Calculated properties

Task: estimate the r²SCAN result for a substrate-free layer, 0.77 nm thick, parallel to the (100) plane of Ir (space group Fm3̄m, no. 225) (slab of 4 atomic layers, ordered O adlayer (6.7 atoms/nm²) on the top surface).
Answer: electronic density of states D(EF) per atom of the conducting material 1.27 states/(eV atom)

Q: What does RPBE on rescaled r2SCAN geometries give for a free-standing 0.46 nm diameter [100] nanowire of NiAl (space group Pm-3m) (4 atoms per repeat, as Al2Ni2) (remark: the relaxation wasn't fully converged; its moments gain little, and may vanish with more k-points)?
A: The density of states at the Fermi level is 1.04 states/(eV atom).

Q: What does PBEsol on rescaled r2SCAN geometries give for a free-standing 0.76 nm diameter [110] nanowire of Al (space group Fm-3m) (8 atoms per repeat)?
A: The density of states at the Fermi level is 0.654 states/(eV atom).

Task: estimate the PBEsol on rescaled r2SCAN geometries result for a free-standing [0001] nanowire (d = 0.59 nm) of MoP (space group P6̄m2, no. 187) (modeled as a periodic Mo₃P₃ cell of 6 atoms).
Answer: density of states at the Fermi level 0.144 states/(eV atom)

Task: estimate the RPBE on rescaled r2SCAN geometries result for a free-standing 0.59 nm diameter [100] nanowire of IrAl (space group Pm-3m) (6 atoms per repeat, as Al3Ir3) (remark: functionals differ widely on its moments; its moments gain little, and may vanish with more k-points).
Answer: density of states at the Fermi level 0.686 states/(eV atom)

Task: estimate the PBEsol + non-self-consistent spin-orbit coupling on rescaled r2SCAN geometries result for a substrate-free layer, 0.89 nm thick, parallel to the (110) plane of Mo (space group Im3̄m, no. 229) (4-layer slab).
Answer: density of states at the Fermi level 0.907 states/(eV atom)

Q: What does PBEsol on rescaled r2SCAN geometries give for a substrate-free layer, 0.78 nm thick, parallel to the (001) plane of MoSi₂ (space group I4/mmm, no. 139) (6 atomic layers thick, Si surface and Mo subsurface layers on each side, 1.29 Å apart before relaxation)?
A: The density of states at the Fermi level is 0.410 states/(eV atom).

Task: estimate the RPBE on rescaled r2SCAN geometries result for a free-standing [100] nanowire (d = 0.82 nm) of RhAl (space group Pm3̄m, no. 221) (modeled as a periodic Al₆Rh₆ cell of 12 atoms).
Answer: density of states at the Fermi level 0.457 states/(eV atom)